First-principles data

Formula, Space group, Functional, Result, observed
FrRb3Au4, R-3m, r2SCAN meta-GGA, distance to the next valence band 1.54 eV, -
Sc3Pt2In3, P-62m, r2SCAN meta-GGA, resistivity times mean free path along worst axis 23.8 ×10⁻¹⁶ Ω m², -
BaPd3In, Imma, r2SCAN meta-GGA, elastic constant (C11) 101 GPa; elastic constant (C12) 39.8 GPa; elastic constant (C13) 65.5 GPa; elastic constant (C22) 75.9 GPa; elastic constant (C23) 47.4 GPa; elastic constant (C33) 135 GPa, -
alpha-dysprosium sesquisulfide, -, r2SCAN meta-GGA, bulk over shear modulus 2.10; longitudinal sound speed 4.68 km/s; transverse sound speed 2.53 km/s; mean sound speed 2.82 km/s; Debye temperature 302 K; minimum lattice thermal conductivity 0.70 W/(m K), Debye temperature = 370 K (α)
Pd8AuTe2, C2/m, r2SCAN meta-GGA, "electrons per atom (filled shells, Pd 4d) 9.3; band centre from the Fermi level (filled shells, Pd 4d) -2.58 eV; electrons per atom (filled shells, Au 5d) 9.7; band centre from the Fermi level (filled shells, Au 5d) -3.91 eV; electrons per atom (filled shells, Te 5s) 1.7; band centre from the Fermi level (filled shells, Te 5s) -12.44 eV", -
Am2Pd2Zn, Immm, r2SCAN meta-GGA, permittivity at 633 nm (ε1) -3.4; permittivity at 633 nm (ε2) 16, -
SrRhCu2, R-3m, r2SCAN meta-GGA, energy of formation -0.1 eV per atom, -
Pd7O8, Pm-3, r2SCAN meta-GGA, absorption of a small sphere in water (400 to 700 nm) 18 μm²/μm³; absorption of a small sphere in water (700 to 1350 nm) 4.6 μm²/μm³, -
Ba2NdRuO6, C2/m, r2SCAN meta-GGA, electron density of states mass 1.6 m_e; effective density of conduction states at 300 K 4.9e+19 per cm³; distance to the next conduction band of its spin 0.45 eV; hole mass 3.5 m_e; hole density of states mass 4.4 m_e; effective density of valence states at 300 K 2.3e+20 per cm³, -
La2Rh2Cu, Immm, r2SCAN meta-GGA, energy of formation -0.6 eV per atom, -
LiTl2InF6, Fm-3m, r2SCAN meta-GGA, nearest neighbours (In–F) 2.09 Å; nearest neighbours (Li–F) 2.11 Å; nearest neighbours (Tl–F) 2.97 Å, -
Sc3SiN2, P63/mmc, r2SCAN meta-GGA, "electrons per atom (filled shells, Sc 3d) 1.6; band centre from the Fermi level (filled shells, Sc 3d) -3.18 eV; electrons per atom (filled shells, Si 3p) 3.0; band centre from the Fermi level (filled shells, Si 3p) -2.57 eV; electrons per atom (filled shells, N 2p) 4.2; band centre from the Fermi level (filled shells, N 2p) -3.99 eV", -
VMnCo4Si2, R-3m, r2SCAN meta-GGA, states at the Fermi level per eV per atom of its element (V 3d) 1.38; states at the Fermi level per eV per atom of its element (Mn 3d) 0.35; states at the Fermi level per eV per atom of its element (Co 3d) 0.29; states at the Fermi level per eV per atom of its element (Si 3p) 0.17, -
CaNiCoF6, P4_2nm, r2SCAN+U, field gradient Vzz (Ca) 2.36 ×10²¹ V/m²; field gradient's asymmetry (Ca) 0.03; quadrupole coupling size (Ca) 2.33 MHz; highest NQR line (Ca) 0.499 MHz; field gradient Vzz (Ni) -1.07 ×10²¹ V/m²; field gradient's asymmetry (Ni) 0.24, -
CrV4Se8, F-43m, r2SCAN meta-GGA, log moment slope with log volume 0.40; hydrostatic bulk modulus 61.0 GPa, -
CsCuZnS2, Cmme, r2SCAN+rVV10, mean Bader basin volume (Cs) 34.9 Å³; mean Bader basin volume (Cu) 17.0 Å³; mean Bader basin volume (Zn) 12.6 Å³; mean Bader basin volume (S) 27.8 Å³, -
Ba2MnScSe5, Cmc2_1, r2SCAN+rVV10, "electrons per atom (filled shells, Ba 5p) 6.0; band centre from the Fermi level (filled shells, Ba 5p) -12.33 eV; electrons per atom (filled shells, Mn 3d) 5.3; band centre from the Fermi level (filled shells, Mn 3d) -2.94 eV; electrons per atom (filled shells, Sc 3d) 1.6; electrons per atom (filled shells, Se 4p) 5.0", -
SrCaBiAmO6, P-1, r2SCAN meta-GGA, energy above hull 40 meV/atom; cohesive energy 5.08 eV/atom; density 7.43 g/cm³; formation energy with spin-orbit coupling -2.540 eV/atom, -
CoRuS4, P2_1/c, r2SCAN meta-GGA, states at the Fermi level per eV per atom of its element (Co 3d) 0.43; states at the Fermi level per eV per atom of its element (Ru 4d) 0.15; states at the Fermi level per eV per atom of its element (S 3p) 0.11, -
V2CrRh, P4/mmm, r2SCAN meta-GGA, colour CIELAB (L*) 80; colour CIELAB (a*) 1; colour CIELAB (b*) -1; colour CIELAB (C*) 2, -
low-temperature 2H-barium manganese trioxide, -, r2SCAN+U, electron mass (in the ab plane) 7.5 m_e; electron mass (along c) 1.9 m_e, -
YMgPtAu, F-43m, r2SCAN meta-GGA, plasma frequency 7.02 eV; rms Fermi velocity 8.48 ×10⁵ m/s; resistivity times mean free path 8.91 ×10⁻¹⁶ Ω m², -
Hf2NiAs2, P6_3/mmc, r2SCAN meta-GGA, reflectance (450 nm) 45 %; reflectance (550 nm) 57 %; reflectance (633 nm) 55 %; reflectance (650 nm) 54 %, -
Y5Zn2In, I4/mcm, r2SCAN meta-GGA, states at the Fermi level 0.91 per eV per atom, -
TiRuRh2, P4/mmm, r2SCAN meta-GGA, nearest neighbours (Ru–Rh) 2.70 Å; nearest neighbours (Ti–Rh) 2.70 Å, -
TaCu2Zn3, P4/mmm, r2SCAN meta-GGA, width of hyperbolic range 0.00 eV; mean interband ε2 from 800 to 2500 nm 31, -
C4H14F4N2Si, P2_1/c, r2SCAN+rVV10, energy of formation -0.9 eV per atom, -
Ru2GaSn, P4/mmm, r2SCAN meta-GGA, colour CIELAB (L*) 74; colour CIELAB (a*) -8; colour CIELAB (b*) 2; colour CIELAB (C*) 8, -
Na2InAlS4, I-4, HSE06 hybrid DFT, computed band gap 3.8 eV, -
Sc5Au4Zn, P4/mmm, r2SCAN meta-GGA, nearest neighbours (Sc–Zn) 2.89 Å; nearest neighbours (Sc–Au) 2.90 Å, -
Sc2ZrPd4Si4, Immm, r2SCAN meta-GGA, nearest neighbours (Pd–Si) 2.41 Å; nearest neighbours (Sc–Si) 2.85 Å; nearest neighbours (Zr–Si) 2.86 Å, -
Y4Pt2O, P2_1/m, r2SCAN meta-GGA, wavelength (dip in reflectance) 410 nm; reflectance (dip in reflectance) 29 %, -